First-principles data

r2SCAN run on Hf2SiAsTe2 (P-4m2) finished: electron-phonon resistivity at 300 K = 16.6 μΩ cm
PBEsol run on TiGeSb (P4/nmm) finished: electron-phonon resistivity at 300 K = 21.3 μΩ cm
r2SCAN run on Ti2P (P-62m) finished: electron-phonon resistivity at 300 K = 147.1 μΩ cm
PBEsol run on ZrBeSi (I41md) finished: electron-phonon resistivity at 300 K = 12.9 μΩ cm
r2SCAN run on KIr2As2 (I4/mmm) finished: electron-phonon resistivity at 300 K = 29.9 μΩ cm
r2SCAN run on SrNi2P2 (I4/mmm) finished: electron-phonon resistivity at 300 K = 30.2 μΩ cm
r2SCAN run on Ca2YAs2 (R-3m) finished: electron-phonon resistivity at 300 K = 52.3 μΩ cm
PBEsol run on Y2Pt3Ga (R-3m) finished: electron-phonon resistivity at 300 K = 18.5 μΩ cm